Computed values

r²SCAN+U run on CrLiPO4 (P21/m) finished: largest atomic moment = 3.11 μB, magnetisation = 0.00 T, lead of parallel spins over the best other order = -57 meV per magnetic atom